Formula; Case; Theory; Remark; Result
wurtzite AlN containing 16.7 at.% indium relative to total cations; (0001) film, equibiaxial strain -3%, one SQS realization (Al40In8N48), single polarization domain; r2SCAN+rVV10; not checked against measurements; "piezoelectric stress coefficient e33 0.91 C m⁻²; piezoelectric stress coefficient e31 -0.77 C m⁻²; piezoelectric stress coefficient e15 -0.56 C m⁻²; clamped-film piezoelectric coefficient e31,f -1.01 C m⁻²"
W self-adatom on the (110) face of BCC W; bulk-terminated surface; r2SCAN meta-GGA; not checked against measurements; E_f (relative to bulk) 1.31 eV